Calculated properties

Formula & Space group & Case & Functional & Remark & Result \\
\hline
Ba$_3$Ti$_2$SnO$_9$ & #65 & +2.4% strain along the [100] axis, no transverse cell relaxation & r²SCAN+D3(BJ)-ATM & - & energy relative to the unstrained cell 7.498 meV/atom; uniaxial stress, positive in tension 7.449 GPa \\
PbHgTe$_2$ & #156 & - & PBEsol & - & energy of formation -0.11 eV per atom \\
m-zirconium oxide & - & ε$_{biax}$ = -0.8% in the (010) plane & MACE-MPA-0 (machine-learned potential) & - & energy relative to the unstrained cell 1.233 meV/atom; mean in-plane stress, positive in tension -1.979 GPa \\
Sc$_2$In$_3$AlN$_6$ & #69 & - & PBE & - & mean electron mass 0.12 electron masses \\
Li$_2$PtGa & #216 & - & PBE & - & density of states within about 0.2 eV of the Fermi level 0.347 states/eV per atom; mean Fermi velocity 8.494 10⁵ m/s; Drude plasma energy (mean over directions) 7.214 eV; resistivity times mean free path, ρλ (mean over directions) 8.847 10⁻¹⁶ Ω m² \\
Ga$_4$TeSe$_2$S & #160 & -1.5% strain applied along the [11$\bar{2}$0] axis & PBE+D3(BJ) & - & energy relative to the unstrained cell 1.565 meV/atom; uniaxial stress, positive in tension -1.272 GPa \\
Ba$_2$ZrTiO$_6$ & #225 & - & PBE & - & volume 14.1 Å³ per atom \\
BiSe & P63/mmc & - & GFN1-xTB (tight binding) & - & energy relative to the P-3m1 structure 143.0 meV/atom \\
Co$_8$Si$_3$Ge & #6 & -3% strain applied along the [010] axis & PBEsol & - & longest distance from Ge to its first shell of neighbours 2.572 Å; mean transverse strain 1.052 % \\
AuCu$_4$Al$_5$ & #12 & - & PBE & - & volume 14.9 Å³ per atom \\
WZrSi$_2$O$_8$ & #6 & in the WGeSi$_2$O$_8$ lattice & PBE & - & density of states within about 0.4 eV of the Fermi level 0.198 states/eV per atom \\
Hg5Se2Te3 & I-4m2 & - & LAK & - & energy of formation -0.03 eV per atom \\
BiNbS$_2$Se$_2$ & - & two-dimensional crystal, under an in-plane biaxial strain of +1.5% & PBE & - & calculated smallest direct gap 0.635 eV \\
As$_2$ScB$_3$N$_6$ & #156 & in the As$_2$AlB$_3$N$_6$ lattice & LDA & - & density of states within about 0.4 eV of the Fermi level 0.244 states/eV per atom \\
Sn2Si3Ge5 & R3m & - & PET-OMat-S (machine-learned potential) & - & lowest optical phonon at the zone centre (negative if imaginary) 35.15 cm⁻¹ \\
cubic perovskite yttrium monoaluminate & - & external pressure of 2 GPa & PBEsol & doubtful & enthalpy relative to the R-3c structure 101.0 meV/atom \\
HfZr$_3$O$_8$ & #25 & ε$_{biax}$ = -1.6% in the (100) plane & PBE & - & longest distance from Hf to its first shell of neighbours 2.087 Å; strain normal to the (100) plane 1.289 % \\
In$_3$PAs$_2$ & #119 & - & PET-OMat-S (machine-learned potential) & - & volume 28.6 Å³ per atom \\
InGaNAs & #160 & ε$_{biax}$ = +2% in the (11$\bar{2}$0) plane & LDA & doubtful & energy relative to the unstrained cell 4.904 meV/atom \\
InGa$_3$TeSe$_3$ & #156 & - & LDA & - & volume 25.8 Å³ per atom \\
YVO$_3$ & #74 & - & PBE & doubtful: it includes the strain energy of another functional's geometry & energy of formation -3.05 eV per atom \\
romarchite (stannous oxide) & - & -2.25% equibiaxial strain in (001), other strain components zero & TPSS & - & density of states within about 0.2 eV of the Fermi level 0.072 states/eV per atom \\
WMoS$_4$ & - & two-dimensional crystal, under an in-plane biaxial strain of +2% & PBE & - & ionization potential 5.69 eV \\
ScAlO3 & R3c & +2% biaxial strain in the (0001) plane & PBE & - & strain normal to the (0001) plane -1.394 % \\